Simulation summary

With r²SCAN+SOC, we obtain for Al1 Nb1 Ru1 (space group Cmcm, #63) a density of states N(E) averaged over approximately EF ± 0.2 eV of 0.427 states/eV per atom.
With DFT (PBEsol), we obtain for Co1 Mn2 Zn1 (space group P4mm, #99) (biaxially strained by -1.5% in the (100) plane) (remark: doubtful) a density of states N(E) averaged over approximately EF ± 0.2 eV of 0.951 states/eV per atom, a mean Fermi speed of 1.425 10⁵ m/s, a spin polarization P close to the Fermi level of 64.36 %, a max. atomic spin moment ms of 2.200 Bohr magnetons, an E_strain of 2.901 meV atom⁻¹ and a mean in-plane normal stress in the tension-positive convention of -2.505 GPa.
With SCAN+rVV10, we obtain for Li5 Zn4 (space group P-3m1, #164) a density of states N(E) averaged over approximately EF ± 0.2 eV of 0.325 states/eV per atom.
Calculations on Al2 Hf6 Ni1 (space group P-62m, #189) with r2SCAN meta-GGA yield a density of states N(E) averaged over approximately EF ± 0.2 eV of 0.865 states/eV per atom.
With DFT-LDA, we obtain for Ta4Si3Ge (space group C2/m) a density of states N(E) averaged over approximately EF ± 0.2 eV of 0.397 states/eV per atom.
With HSEsol+SOC, we obtain for Ti3Pt (space group Pm-3n) a density of states N(E) averaged over approximately EF ± 0.2 eV of 0.865 states/eV per atom.
With HSEsol, we obtain for NbS2 (space group R3m) (on the lattice of NbSe2) a density of states N(E) averaged over approximately EF ± 0.2 eV of 0.896 states/eV per atom and a mean Fermi speed of 2.192 10⁵ m/s.
With LDA (VWN), we obtain for AgCuAl (space group Cc) a density of states N(E) averaged over approximately EF ± 0.2 eV of 0.288 states/eV per atom.
With HSE06 hybrid DFT, we obtain for Pt5In (space group P-62m) a density of states N(E) averaged over approximately EF ± 0.2 eV of 0.815 states/eV per atom.
Calculations on Ag3 Pt4 (space group I4/mmm, #139) with DFT (PBEsol) yield a density of states N(E) averaged over approximately EF ± 0.2 eV of 0.993 states/eV per atom, a G_VRH of 58.78 GPa, an aggregate Young's modulus Y (VRH) of 160.5 GPa, an elastic stiffness coefficient c11 of 337.8 GPa, an elastic stiffness coefficient c12 of 117.8 GPa and an elastic stiffness coefficient c13 of 161.4 GPa.
With HSE06 hybrid DFT, we obtain for AuZnGe (space group F-43m) a density of states N(E) averaged over approximately EF ± 0.2 eV of 0.248 states/eV per atom, a mean Fermi speed of 12.42 10⁵ m/s, a G_VRH of 16.89 GPa, an aggregate Young's modulus Y (VRH) of 47.75 GPa, an elastic stiffness coefficient c11 of 104.7 GPa and an elastic stiffness coefficient c12 of 85.51 GPa.
Calculations on Ag3 Ni1 Pd1 (space group P2/m, #10) with r2SCAN meta-GGA yield a density of states N(E) averaged over approximately EF ± 0.2 eV of 0.501 states/eV per atom and a max. atomic spin moment ms of 0.819 Bohr magnetons.
With DFT (PBEsol), we obtain for Co2 Li1 Si1 (space group Fm-3m, #225) (at the lattice parameters of LiRh2Si) a density of states N(E) averaged over approximately EF ± 0.2 eV of 0.811 states/eV per atom, a mean Fermi speed of 3.017 10⁵ m/s and a max. atomic spin moment ms of 0.000 Bohr magnetons.
Calculations on RuPt2 (space group I4/mmm) with TPSS yield a density of states N(E) averaged over approximately EF ± 0.2 eV of 1.020 states/eV per atom and a mean Fermi speed of 3.627 10⁵ m/s.
With HSE06 hybrid DFT, we obtain for Al2 Sc3 Zn1 (space group P4/mmm, #123) (biaxially strained by +3% in the (110) plane) a density of states N(E) averaged over approximately EF ± 0.2 eV of 0.419 states/eV per atom, an E_strain of 19.40 meV atom⁻¹ and a mean in-plane normal stress in the tension-positive convention of 5.126 GPa.
Calculations on W2TiMoSi4 (space group Pm) with DFT-LDA yield a density of states N(E) averaged over approximately EF ± 0.2 eV of 0.528 states/eV per atom.